Simulation summary

Compound, System, Functional, Result, experiment
sillenite Bi₁₂O₂₀Ti, r2SCAN-optimized structure, LC-ωPBE, theoretical band-gap energy 8.28 eV, "optical gap 2.9 eV (sillenite, approximate absorption edge)"
rock-salt ClRb, -, r²SCAN0, formation enthalpy -2.25 eV/atom, formation enthalpy -103.4 kcal/mol (298 K)